- Nb2O2Br3Cl (P1): HSE06 calculated E_gap 1.8 eV
- K2MgTiO4 (P2/m): HSE06 calculated E_gap 4.1 eV
- KGa2I2Br5 (P1): evGW0 calculated E_gap 5.7 eV
- Ag2LuScO4 (R-3m): HSE06 calculated E_gap 3.5 eV
- Os4GeSi3 (R3): HSE06 calculated E_gap 1.1 eV
- GaAlTe3 (Cc): HSE06 calculated E_gap 1.8 eV
- johachidolite CaAlB3O7: HSE06 calculated E_gap 7.3 eV
- NaPd3Sb2 (P6mm): r2SCAN calculated E_gap 0.0 eV
- LiAlW2O8 (P-4m2): evGW0 calculated E_gap 7.1 eV
- CuScTe2 (Cc): HSE06 calculated E_gap 0.8 eV
- TlPd2S3 (Pmm2): r2SCAN calculated E_gap 0.0 eV
- SrRhSn (Pnma): PBEsol calculated E_gap 0.0 eV
- chalcopyrite cadmium germanium phosphide (I-42d): an optimally tuned hybrid with spin-orbit coupling calculated E_gap 1.6 eV; vs measured: band gap = 1.8 eV (0 K)
- La6WO12 (R-3): HSE06 calculated E_gap 4.6 eV
- K2SnF6 (P-31c): PBE0 calculated E_gap 8.6 eV
- AuRhO2 (P63/mmc): HSE06 calculated E_gap 1.7 eV